MoOBr2I2 in C2/m, no. 12
functional: PBEsol+DMFT
maximum long-time d-shell magnetic moment in the paramagnetic phase: 0.170 μ_B
maximum instantaneous local moment of a d shell: 1.724 μ_B
effective mass enhancement: 1.090

Sc2InBN4 in Pm, no. 6
functional: PBE0
remark: without LO-TO splitting
top zone-centre optical mode: 1123 cm⁻¹

MgCdZn2S4 in Amm2, no. 38
functional: evGW@r2SCAN
calculated lowest direct bandgap: 3.686 eV

AgCu2Pt in I-4m2, no. 119
functional: LDA
calculated energy band gap: 0.00 eV

CsYSeTe in R3m
functional: PBEsol
electron effective mass m*: 0.44 m_0

LaAuGa2 in R-3m, no. 166, +1.5% isotropic strain within the (0001) plane
functional: r2SCAN
density of states N(E) averaged over approximately EF ± 0.2 eV: 0.415 states/eV per atom
mean Fermi speed: 6.148 10⁵ m/s
energy difference ΔE with respect to the unstrained lattice: 5.084 meV/atom
average in-plane normal stress (+ tensile, − compressive): 2.475 GPa

HgZn3S2Se2 in Pm, no. 6, uniaxial strain ε = +2% along [100]
functional: PBEsol
energy difference ΔE with respect to the unstrained lattice: 2.755 meV/atom
stress along the uniaxial loading direction (positive for tension): 2.005 GPa

LiY4Zn2Al in R-3m
functional: HSE06
ΔEf: -0.32 eV/atom

RbNa2SbO4 in I-42m, no. 121, under biaxial strain of +3% in the (001) plane, other dimensions fixed
functional: r2SCAN
energy difference ΔE with respect to the unstrained lattice: 10.59 meV/atom
average in-plane normal stress (+ tensile, − compressive): 3.070 GPa

Al5P2As3 in Imm2
functional: PET-OMat-S+D3(BJ) (machine-learned potential)
minimum optical phonon frequency ω_min at the Γ point (imaginary modes negative): 76.53 cm⁻¹
isotropic average of the lattice thermal conductivity tensor at room temperature: 39.78 W m⁻¹ K⁻¹
directionally averaged lattice thermal conductivity at room temperature without isotope scattering: 39.78 W m⁻¹ K⁻¹

Hf3PtS3Se5 in P3m1, -2% biaxial strain in the (0001) plane
functional: r2SCAN+rVV10
minimum optical phonon frequency ω_min at the Γ point (imaginary modes negative): 16.26 cm⁻¹

MgAcSnBr in R-3m
functional: rVV10
incompressibility: 36 GPa

MoCo2 in Immm, no. 71
functional: r2SCAN
density of states N(E) averaged over approximately EF ± 0.2 eV: 0.851 states/eV per atom
mean Fermi speed: 3.390 10⁵ m/s
spin polarization near EF: -42.27 %
maximum site-projected spin moment: 1.384 μ_B

MgHgSi2As3P in P1, no. 1
functional: LDA
remark: doubtful: it includes the strain energy of another functional's geometry
ΔEf: -0.19 eV/atom

In4P2NSb in Pmm2, no. 25
functional: mBEEF
remark: doubtful: it includes the strain energy of another functional's geometry
mixing energy relative to In4N3Sb and In4P3Sb in the Pmm2 structure: 38.89 meV/atom

CaZnAsCl in R-3m, no. 166
functional: HSE06+D3(BJ)
ΔEf: -1.49 eV/atom

Mg2CdNi3Zn2 in Immm, no. 71
functional: HSE06
calculated energy band gap: 0.00 eV

InGa3AsBi3 in R3m, no. 160, constrained to the InGa3AsSb3 lattice
functional: HSE12
calculated energy band gap: 0.00 eV

Au2WS4 in I-42m, no. 121, constrained to the Ag2WS4 lattice
functional: r2SCAN+rVV10
remark: without LO-TO splitting
top zone-centre optical mode: 440 cm⁻¹

ordered Sn0.25Ge0.125Si0.625 in R3m, no. 160
functional: r2SCAN
minimum optical phonon frequency ω_min at the Γ point (imaginary modes negative): 47.21 cm⁻¹

MgSc3FeCo in I4/mmm
functional: PBEsol
incompressibility: 81 GPa

BaCaMo4O8 in Amm2, +3.6% uniaxial strain along [001], other dimensions held
functional: MS-B86bl
density of states N(E) averaged over approximately EF ± 0.4 eV: 0.322 states/eV per atom

Mg3Cu3Ge in R-3m, no. 166
functional: PBEsol
minimum optical phonon frequency ω_min at the Γ point (imaginary modes negative): -48.29 cm⁻¹

Li2MgCl4 in Cmmm, no. 65
functional: r2SCAN+D3(BJ)
ΔEf: -2.18 eV/atom

Sc4B2SbTe in P-6m2, no. 187
functional: PBEsol
atomic volume: 18.9 A^3/atom

LuTaSe4 in P2/c, no. 13, uniaxial strain ε = -3% along [010]
functional: PBEsol
atomic volume: 23.4 A^3/atom

YLu3Zr2P6 in Amm2, no. 38, under biaxial strain of +1.5% in the (010) plane, other dimensions fixed
functional: r2SCAN
mean nearest-neighbor separation: 2.717 angstrom
shortest center-to-vertex distance in the Lu coordination polyhedron: 2.729 angstrom
distance from Lu to its farthest first-shell neighbor: 2.822 angstrom

Y2OSeF2 in R-3m
functional: SevenNet-l3i5 (machine-learned potential)
ΔEf: -3.36 eV/atom

InGaO3 in Pcca, on the lattice of BiGaO3
functional: r2SCAN
mean nearest-neighbor separation: 1.937 angstrom
average of the 4 shortest interatomic distances from the In site: 2.166 angstrom

Rh2CuAl3 in P4/mmm, no. 123
functional: HSEsol
calculated energy band gap: 0.00 eV

BaSiP2O8 in C2/m, no. 12, pressure: 3 GPa
functional: r2SCAN
static dielectric constant: 7.5

Cd2Ga2O5 in R3m
functional: r2SCAN
theoretical density: 6.548 g/cm³
mean nearest-neighbor separation: 2.031 angstrom
lattice parameter a: 3.274 angstrom
c-axis length: 36.42 angstrom
avg. 1NN shell distance (Ga site): 2.020 angstrom